Computed values

1. BaRu2AsP (No. 107), P_i^{0} center, 25-atom supercell, elemental reference states: HSE06 hybrid DFT (remark: doubtful: it includes the strain energy of another functional's geometry) ΔEf 0.43 eV
2. Cs2CuMnI6 (No. 139): PBEsol+DMFT (remark: doubtful: differences from other cells or methods may come from unequal k-meshes, smearings or other settings) largest local d moment surviving at long times in the paramagnet 4.549 μ_B, largest instantaneous d-shell magnetic moment 4.604 μ_B